Calculated properties

[DFT-PBE] cubic perovskite LiEuH₃: magnetic moment = 1.40 μB per atom
[DFT (r2SCAN)] manganese carbodiimide in I-42d: magnetic moment = 0.00 μB per atom
[DFT (r2SCAN)] Au₂PdSn in Pmmn: magnetic moment = 0.00 μB per atom
[r2SCANh] YMoO₄ in I4₁/a: magnetic moment = 0.00 μB per atom
[DFT (r2SCAN)] orthorhombic BaNi₂P₄: magnetic moment = 0.00 μB per atom
[DFT-PBE] Cs₄NaGdTe₄ in I-4: magnetic moment = 0.70 μB per atom
[DFT (r2SCAN)] LaThTaO₆ in Cmc2₁: magnetic moment = 0.00 μB per atom
[r2SCAN+rVV10] CuZn₂GaSe₄ in Pmn2₁: magnetic moment = 0.00 μB per atom
[r2SCAN+rVV10] cesium silver bismuth iodide double perovskite: magnetic moment = 0.00 μB per atom
[DFT (r2SCAN)] Lu5Ge3C in P63/mcm: magnetic moment = 0.00 μB per atom
[DFT (r2SCAN)] YBC in Cmcm: magnetic moment = 0.00 μB per atom
[hybrid DFT (HSE06)] Ba₂ScRuO₆ in Fm-3m: magnetic moment = 0.00 μB per atom
[r2SCAN+rVV10] BaMnAsF in P4/nmm: magnetic moment = 0.00 μB per atom
[DFT (r2SCAN)] praseodymium(III) oxide in P6₃/mmc (remark: 4f moments left out): magnetic moment = 0.00 μB per atom
[DFT (r2SCAN)] Mn₂RuPd₃Pt₆ in P-3m1: magnetic moment = 1.12 μB per atom
[r2SCAN+rVV10] metaboric acid in Pna2₁: magnetic moment = 0.00 μB per atom